Crystal; Symmetry; Case; Functional; Remark; Result
CuBiAsCl; R3m; under 2 GPa pressure; MACE-MPA-0+D3(BJ) (machine-learned potential); -; atomic volume 24.7 Å³ per atom
Sr₂TiNbSe₆; P4/mmm; -; PW91; doubtful; D(E) averaged from about 0.2 eV below to about 0.2 eV above EF 0.357 states/eV per atom
L10 NiCu; -; (100) biaxial strain, ε = +1.5%; PBE; without LO-TO splitting; top zone-centre optical mode 260 cm^-1
SnSSe; P6̄m2; in the unit cell of WSSe; PBE+D3(BJ); -; D(E) averaged from about 0.2 eV below to about 0.2 eV above EF 0.455 states/eV per atom
C4Si; R-3m; -; r²SCAN; -; bulk modulus B 302 GPa
NbCrSe₂; P6̄m2; +2% biaxial strain in (101̄0), no Poisson relaxation; PBEsol; not the ground state; "electron spin polarization in an energy window around EF 36.25 %; avg. in-plane stress (+ = tension) 4.468 GPa"
CdZnSe₂; R3m; -; PBEsol+U; -; atomic volume 25.2 Å³ per atom
B1 LaSb; -; (001) biaxial strain, ε = -1%; PBE; without LO-TO splitting; top zone-centre optical mode 126 cm^-1